Formula; Symmetry; Case; Functional; Remark; Result
TeSe2; C2, No. 5; isolated sheet, number of layers: 3; DFT (LDA); -; electron affinity χ 4.20 eV
Ba3HfFe2O9; P-3m1, No. 164; neutral O monovacancy (next to 2 Fe), 30-atom supercell, referenced to the pure elements; DFT-PBEsol; -; E_f 1.99 eV
Cd4AsSe2I; I-42m, No. 121; -; DFT-HSE06; doubtful; directional harmonic mean hole mass ⟨1/mh*⟩⁻¹ 0.272 m_e
YHfPt4Ga2; P-6m2; (11-20) surface, 6.4 Å film; HISS; -; average DOS within approximately ±0.2 eV of the Fermi level 0.435 states/eV per atom
rocksalt lanthanum monosulfide; -; neutral S monovacancy, supercell of 32 atoms; r²SCAN+SOC; -; average DOS within approximately ±0.4 eV of the Fermi level 0.579 states/eV per atom
K2MgC2O6; R-3m, No. 166; Mg-site Ag, 1 out of 4; DFT-HSE06; doubtful: it includes the strain energy of another functional's geometry; energy of substitution 7.33 eV
(110) Pd8Cu surface; I4/mmm, No. 139; 17.3 Å thick film; OFR2; -; workfunction 5.06 eV
(10-11) Mg3Pd4Al2 surface; P-3m1, No. 164; 10.3 Å thick film; DFT-HSE06; -; average DOS within approximately ±0.2 eV of the Fermi level 0.333 states/eV per atom
(110) TaIr surface; I4_1/amd, No. 141; 9.6 Å thick film; DFT-PBEsol; -; workfunction 3.94 eV
ordered In0.625Al0.375P0.875As0.125; R3m, No. 160; P-site Sb (site 6 of 7), 1 out of 28; DFT-r2SCAN; -; "length of lattice vector a 4.090 Å; length of lattice vector c 80.44 Å; doped-site bond distance d_avg, averaged over the 4 nearest neighbours 2.712 Å; relative change in mean atomic volume 1.044 %"
(110) K2LiGaAs2 surface; Cmce, No. 64; 4.8 Å thick film; GAM; -; computed electronic band gap 0.77 eV
(11-20) FeCo3Ni2 surface; P3m1, No. 156; 7.4 Å thick film; DFT-r2SCAN; -; workfunction 4.22 eV
(100) Pd5In2Ge surface; Pbam, No. 55; 11.2 Å thick film; v2-sregTM; -; average DOS within approximately ±0.2 eV of the Fermi level 0.367 states/eV per atom
(100) BaSr3Pd surface; I4mm, No. 107; 9.1 Å thick film; r²SCAN+SOC; doubtful: it includes the strain energy of another functional's geometry; E_surf 0.39 J/m²
Ca2ScRh7P3; I-4m2, No. 119; Ca-site La, 1 out of 4; DFT-r2SCAN; -; energy of substitution -0.77 eV
SrPdRhGe2; P4/nmm, No. 129; neutral Sr monovacancy, supercell of 30 atoms; DFT-r2SCAN; -; "mean radial shift ⟨Δr⟩ of the defect's first neighbours (negative if inward) -0.025 Å; largest host-atom relaxation distance 0.062 Å"